Computed values

According to PBEsol, CrFe₅Al₄ [P4/mmm, tetragonal] (+2.25% [001] uniaxial strain, lateral dimensions fixed) (remark: doubtful) has a density of states within about 0.2 eV of the Fermi level of 1.030 states/eV per atom, a spin polarisation near the Fermi level of -53.95 % and an energy relative to the unstrained cell of 5.189 meV/atom.
At the MACE-MPA-0 (machine-learned potential) level, Hf₄AuAsO₂ [P6̄m2, hexagonal] shows a volume of 15.9 Å³/atom.
At the r2SCAN level, In₂Al₄N₃Sb₃ [P3m1, trigonal] shows a density of states within about 0.4 eV of the Fermi level of 0.323 states/eV per atom.
According to N12, Fe₃NiS₆ [R3̄, rhombohedral] (remark: doubtful) has a volume of 14.0 Å³/atom.
According to HSE06, NiGe [P6₃/mmc, hexagonal] has a density of states within about 0.2 eV of the Fermi level of 0.352 states/eV per atom and a mean Fermi velocity of 9.531 10⁵ m/s.
According to r2SCAN, rock-salt CdTe [Fm-3m] (+1.5% biaxial strain in the (110) plane, other dimensions held) has a calculated band gap of 0.00 eV. As measured, unstrained CdTe (zincblende, F-43m) has a band gap of 1.49 eV (298 K, direct).
At the rev-vdW-DF2 level, Ba₂AuAg₃Ge₄ [P4̄m2, tetragonal] shows a density of states within about 0.2 eV of the Fermi level of 0.503 states/eV per atom.
According to PET-MAD-S 1.6 (machine-learned potential), PdPbF₆ [R3̄m, rhombohedral] has a lowest optical phonon at the zone centre (negative if imaginary) of -88.37 cm⁻¹.